Crystal & Space group & Case & Method & Remark & ΔEf [eV] \\
\hline
In3GaAl4Sb8 & Pm, #6 & neutral Sb_In (site 2 of 3), 32-atom host supercell, chemical potentials taken from the elemental phases & SevenNet-0+D3(BJ) (machine-learned potential) & - & 0.79 \\
HfZr2CrN4 & I-4m2, #119 & neutral Zr_Hf, 32-atom host supercell, chemical potentials taken from the elemental phases & DFT (PBEsol) & - & 0.00 \\
InAlAsSb & Pmn21, #31 & neutral As_Al, 32-atom host supercell, chemical potentials taken from the elemental phases & r2SCAN+D4 & doubtful: it includes the strain energy of another functional's geometry & 1.95 \\
LaCu3Ga4 & P4/mmm & neutral Ga-on-Cu antisite (8-fold site), 32-atom cell, from the pure elements & DFT (r2SCAN) & doubtful & 0.49 \\
Cu2ZnSiSe2Te2 & Fmm2, #42 & neutral Te_Si, 32-atom host supercell, chemical potentials taken from the elemental phases & PET-OMAD-S (machine-learned potential) & - & 1.74 \\
Sr2CaAu4Ga3 & P-4m2, #115 & neutral Ca_i, 30-atom host supercell, chemical potentials taken from the elemental phases & DFT (r2SCAN) & - & 0.61 \\
Mg2Pb2Se3Te & P1, #1 & neutral V_Mg (next to 5 Se and 1 Te), 32-atom host supercell, chemical potentials taken from the elemental phases & DFT (PBEsol) & - & 2.80 \\
NiGa2Al & P21/m, #11 & neutral V_Al, 24-atom host supercell, chemical potentials taken from the elemental phases & DFT (r2SCAN) & doubtful: it includes the strain energy of another functional's geometry & 0.86 \\
Hf3ZrO8 & Pmm2 & neutral O vacancy (site 3 of 6), 24-atom cell, from the pure elements & DFT (r2SCAN) & - & 6.66 \\
Ge11Si & P1, #1 & neutral Ge_i, Ge-rich environment, 36 atoms per supercell & DFT (r2SCAN) & doubtful & 4.48 \\
NbAu2Zn3 & P4/mmm, #123 & neutral N_i, 24-atom host supercell, chemical potentials taken from the elemental phases & DFT (r2SCAN) & - & -0.52 \\
Fe2Pd6Au & Fmmm, #69 & neutral H_i, 27-atom host supercell, chemical potentials taken from the elemental phases & MS1 & doubtful: it includes the strain energy of another functional's geometry & 0.15 \\